Calculated properties

Calculations on La6C2NSe3 (C2/m) with r²SCAN yield a reflectance (450 nm) of 26 %, a reflectance (550 nm) of 22 %, a reflectance (633 nm) of 23 % and a reflectance (650 nm) of 24 %.
Calculations on YAu3 (Pm-3n) with r²SCAN yield an energy of formation of -0.74 eV/atom.
With r²SCAN+rVV10, we obtain for K2MgU2Se6 (C2/m) a plasma frequency of 0.49 eV, a rms Fermi velocity of 1.13 ×10⁵ m/s, a resistivity times mean free path of 256 ×10⁻¹⁶ Ω m², a lowest plasma frequency of 0.03 eV, a highest plasma frequency of 0.81 eV and a resistivity times mean free path along best axis of 94.3 ×10⁻¹⁶ Ω m².
With r²SCAN, we obtain for CaMg2As2 (P-3m1) a field gradient Vzz (Ca) of -0.10 ×10²¹ V/m², a field gradient's asymmetry (Ca) of 0.00, a quadrupole coupling size (Ca) of 0.098 MHz, a highest NQR line (Ca) of 0.021 MHz, a field gradient Vzz (Mg) of 0.26 ×10²¹ V/m² and a field gradient's asymmetry (Mg) of 0.00.
Calculations on YAu8Ga2 (C2/m) with r²SCAN yield an absorption of a small sphere in water (400 to 700 nm) of 18 μm²/μm³ and an absorption of a small sphere in water (700 to 1350 nm) of 3.4 μm²/μm³.
With r²SCAN, we obtain for the 99Ru Mössbauer spectrum of ZnRu2O6 (P321) a mean isomer shift against Ru metal of -0.02 mm/s.
With r²SCAN+rVV10, we obtain for C10H4I2O3 (P-1) an energy above hull of 328 meV/atom, a cohesive energy of 5.27 eV/atom, a density of 2.83 g/cm³ and a formation energy with spin-orbit coupling of -0.116 eV/atom.
With r²SCAN+rVV10, we obtain for Y4Bi2AsSe (P2/m) a states at the Fermi level of 0.26 per eV per atom.
Calculations on Zr2Au2Zn15 (R-3m) with r²SCAN yield an absorption of a small sphere in water (400 to 700 nm) of 11 μm²/μm³ and an absorption of a small sphere in water (700 to 1350 nm) of 5.2 μm²/μm³.
With r²SCAN+rVV10 shifted to the HSE06 gap, we obtain for C11H9CeN2O7 (P-1) a refractive index at long wavelengths of 1.68, an electronic permittivity of 2.82, a refractive index at 589 nm of 1.71, a birefringence at long wavelengths of 0.284, a birefringence at 589 nm of 0.313 and a Abbe number of 33.
Calculations on Sr3CuPtO6 (C2/c) with r²SCAN yield an elastic constant (C46) of -3.9 GPa.
With r²SCAN, we obtain for Sc2NbCo5B2 (P4/mbm) a field gradient Vzz (Sc) of 2.41 ×10²¹ V/m², a field gradient's asymmetry (Sc) of 0.36, a quadrupole coupling size (Sc) of 12.8 MHz, a highest NQR line (Sc) of 2.71 MHz, a field gradient Vzz (Nb) of 0.92 ×10²¹ V/m² and a field gradient's asymmetry (Nb) of 0.00.
With r²SCAN, we obtain for V4Rh5As5 (I-4) an energy above hull of 79 meV/atom, a cohesive energy of 4.83 eV/atom and a density of 7.68 g/cm³.
Calculations on the 119Sn Mössbauer effect in Sr3Zn2Sn3 (Cmcm) with r²SCAN yield a mean isomer shift against CaSnO3 or SnO2 of 1.93 mm/s.
With r²SCAN+rVV10 shifted to the HSE06 gap, we obtain for Ag5AsSe4Cl2 (Amm2) a refractive index at 589 nm (along a) of 3.82, a refractive index at 589 nm (along b) of 3.29 and a refractive index at 589 nm (along c) of 3.49.
With r²SCAN, we obtain for V12Al3Sb (Pmmm) a net spin moment (with spin-orbit coupling) of 0.41 μB per formula unit.
Calculations on GaSe2 (P-1) with r²SCAN+rVV10 yield an electrons per atom (filled shells, Ga 4s) of 1.0, a band centre from the valence band top (filled shells, Ga 4s) of -7.75 eV, an electrons per atom (filled shells, Ga 4p) of 1.7, an electrons per atom (filled shells, Se 4p) of 4.3 and a band centre from the valence band top (filled shells, Se 4p) of -3.31 eV.
With r²SCAN, we obtain for AgCrTiS4 (Cm) a Neel temperature of 22 K, a mean field temperature of 53 K, a Curie Weiss temperature of 27 K, a magnon bandwidth of 20 meV, a fastest magnon speed of 1.9 km/s and a slowest magnon speed of 0.47 km/s.
Calculations on BaPt2Ga4 (Immm) with r²SCAN yield a mean Bader charge (Ba) of 1.21 e, a mean Bader charge (Pt) of -1.18 e and a mean Bader charge (Ga) of 0.28 e.
Calculations on Nb5Mo4Ru (P4/mmm) with r²SCAN yield a colour CIELAB (L*) of 81, a colour CIELAB (a*) of 2, a colour CIELAB (b*) of 3 and a colour CIELAB (C*) of 3.
Calculations on Sc2MnZn3 (P63/mmc) with r²SCAN yield a bulk modulus of 86 GPa.
Calculations on CaZn5Al2 (Immm) with r²SCAN yield an energy of formation of -0.17 eV/atom.
With HSE06, we obtain for rubidium metazirconate (Rb2ZrO3) (Cmcm) a computed least direct gap of 5.13 eV and a computed band gap with spin-orbit coupling of 5.09 eV.
Calculations on NaBiMnF6 (P-31c) with r²SCAN+U yield an energy of formation of -2.79 eV/atom.
With r²SCAN, we obtain for BaZr(IO3)6 (P-1) an electrons per atom (filled shells, Ba 5p) of 6.0, a band centre from the valence band top (filled shells, Ba 5p) of -9.85 eV, an electrons per atom (filled shells, Zr 4d) of 1.7, a band centre from the valence band top (filled shells, Zr 4d) of -3.56 eV, an electrons per atom (filled shells, I 5p) of 2.2 and a band centre from the valence band top (filled shells, I 5p) of -4.85 eV.
With r²SCAN+rVV10 shifted to the HSE06 gap, we obtain for Ca2AlO3Br (P4/nmm) an onset of direct absorption at 1 per μm of 6.58 eV, a computed onset above band gap of 0.81 eV, an onset of direct absorption at 10 per μm of 7.11 eV, a direct absorption at 589 nm of 0.00 per μm and an efficiency of an ideal solar cell 0.5 μm thick by direct absorption of 0.0 %.
Calculations on Pb3VCl8 (C222) with r²SCAN+U+rVV10 yield an energy of formation of -1.34 eV/atom.
Calculations on CeMgPd5P2 (P4/mmm) with r²SCAN yield an energy of formation of -0.89 eV/atom.
Calculations on C17H16O3S (P-1) with r²SCAN+rVV10 yield a distance to the next valence band of 0.39 eV.
Calculations on LaPt2Ga (Pnma) with r²SCAN yield a states at Fermi level with spin-orbit coupling of 0.38 per eV per atom.
With r²SCAN, we obtain for Mo2Cr3B2 (C2/m) a nearest neighbours (B–B) of 1.83 Å, a nearest neighbours (Cr–B) of 2.16 Å and a nearest neighbours (Mo–B) of 2.30 Å.
With r²SCAN, we obtain for MoRh6Pt2 (C2/m) an interband ε2 (3 eV) of 20 and an interband ε2 (5 eV) of 4.8.